Calculated properties

r2SCAN+D3(BJ) predicts that CuGaSTe in P-3m1 (remark: without LO-TO splitting) has a highest zone-center phonon of 321 cm-1.

DFT (LDA) predicts that Cd2STe in P3m1 has a volume of 28.3 Å³/atom.

DFT-r2SCAN predicts that hexagonal Sc<sub>2</sub>As in #189 has a volume of 19.9 Å³/atom.

DFT (LDA) predicts that rhombohedral CsRbK<sub>2</sub>ZnSb<sub>2</sub> in #160 has a formation energy of -0.43 eV/atom.

DFT-r2SCAN predicts that monoclinic In<sub>2</sub>Mg in #12 has a formation energy of -0.07 eV/atom.

DFT-HSE06 gives monoclinic Zn<sub>2</sub>Si<sub>2</sub>Bi<sub>3</sub>Sb in #5 a formation energy of 0.13 eV/atom.

DFT-PBEsol gives tetragonal Ti<sub>2</sub>Pt<sub>2</sub>NiCuAl<sub>2</sub> in #115 (-1% strain applied along the [001] axis) a volume of 13.9 Å³/atom.

DFT-PBEsol gives tetragonal AgCuMnSiTe<sub>4</sub> in #82 a density of states within about 0.2 eV of the Fermi level of 0.132 states/eV per atom, a spin polarisation near the Fermi level of -6.26 % and a largest spin moment on one atom of 4.199 μB.

r2SCAN+D3(BJ) gives SiTe in Cmc21 a volume of 28.6 Å³/atom.

Hartree-Fock gives cubic BaSrCrTaO<sub>6</sub> in #216 (remark: not the ground state) a volume of 13.0 Å³/atom.

vdW-DF predicts that hexagonal ScHf<sub>5</sub> in #189 has a volume of 23.0 Å³/atom.

rMS-RPBEl predicts that In3NPAs in P3m1 has a volume of 23.6 Å³/atom.

DFT-HSE06 gives Pb2Sb2STe4 in R3m a calculated band gap of 0.43 eV.

DFT-r2SCAN predicts that CuPN2 in I-42d (-2.4% biaxial strain in the (110) plane) has a strain normal to the (110) plane of 2.086 %.

SCAN gives tetragonal W<sub>2</sub>TiAl in #131 (remark: doubtful: it includes the strain energy of another functional's geometry) a formation energy of -0.13 eV/atom.

DFT-r2SCAN gives tetragonal GaAl<sub>2</sub>N<sub>3</sub> in #129 a lowest optical phonon at the zone centre (negative if imaginary) of 152.7 cm⁻¹, a mean lattice thermal conductivity at 300 K of 21.85 W/(m K), a lattice thermal conductivity across the c axis at 300 K of 24.89 W/(m K), a lattice thermal conductivity along the c axis at 300 K of 15.79 W/(m K) and a mean lattice thermal conductivity at 300 K with a single isotope of each element of 21.97 W/(m K).

DFT-HSE06 predicts that CaTiF5 in C2/c has a mean distance from Ca to its 7 nearest neighbours of 2.344 Å.

DFT-HSE06 gives tetragonal AgGaZn<sub>5</sub> in #123 (remark: without LO-TO splitting) a highest zone-center phonon of 183 cm-1.

DFT-r2SCAN gives tetragonal La<sub>2</sub>Zn<sub>2</sub>AsSbO<sub>2</sub> in #99 ((001) biaxial strain, ε = +1.6%) a calculated band gap of 0.34 eV.

DFT-r2SCAN predicts that trigonal TiWVC<sub>3</sub> in #156 has a lowest optical phonon at the zone centre (negative if imaginary) of 104.6 cm⁻¹.

WC gives Zn3Ge in Pm-3m a volume of 15.4 Å³/atom.

DFT-r2SCAN predicts that tetragonal BaSr<sub>2</sub>AlO in #123 (constrained to the BaSr<sub>2</sub>InO lattice) has a density of states within about 0.2 eV of the Fermi level of 0.842 states/eV per atom, a Drude plasma energy (mean over directions) of 2.764 eV, a Drude plasma energy (in the basal plane) of 2.889 eV, a Drude plasma energy (along c) of 2.493 eV, a resistivity times mean free path, ρλ (mean over directions) of 22.77 10⁻¹⁶ Ω m² and a resistivity times mean free path, ρλ (in the basal plane) of 20.35 10⁻¹⁶ Ω m².

N12 predicts that triclinic ordered Pt<sub>5</sub>Si<sub>0.5</sub>Ge<sub>0.5</sub> in #2 (remark: doubtful: it relaxed to a cell whose proportions differ from the given one's by over 8%) has a calculated band gap of 0.00 eV.

DD-PBE0 predicts that ScBiSbInO6 in R3 (at 4 GPa) has a calculated band gap of 4.21 eV.

DFT-r2SCAN gives MgCd2Zn3Te6 in P3m1 a volume of 31.6 Å³/atom.

DFT-r2SCAN gives orthorhombic SrCu<sub>2</sub>O<sub>4</sub> in #53 an electron effective mass of 1.25 m_e.

PET-MAD-S 1.6 (machine-learned potential) predicts that hexagonal Ti<sub>2</sub>MoCu<sub>6</sub> in #191 has an elastic constant C44 of 21.83 GPa, a Poisson's ratio (Hill average) of 0.346, a longitudinal speed of sound in a polycrystal of 5.078 km/s, a transverse speed of sound in a polycrystal of 2.465 km/s and an elastic Debye temperature of 351.1 K.

DFT-PBEsol predicts that Mg2In2O5 in R3m has a volume of 13.0 Å³/atom.

DFT-r2SCAN gives orthorhombic Ti<sub>2</sub>Ir<sub>2</sub>RhPt<sub>3</sub> in #69 a volume of 14.5 Å³/atom.

DFT-PBEsol predicts that tetragonal AgCuCdSiS<sub>4</sub> in #82 has a hole mass (harmonic mean over directions) of 0.443 m_e, a shear modulus (Hill average) of 23.87 GPa, a Young's modulus (Hill average) of 64.94 GPa, an elastic constant C11 of 101.4 GPa and an elastic constant C12 of 70.82 GPa.

vdW-DF3-opt1 gives tetragonal ordered ZrSe<sub>0.25</sub>S<sub>0.75</sub> in #107 a calculated band gap of 0.00 eV.

DFT-PBEsol predicts that hexagonal ordered CaCuAs<sub>0.5</sub>Sb<sub>0.5</sub> in #187 has a volume of 21.0 Å³/atom.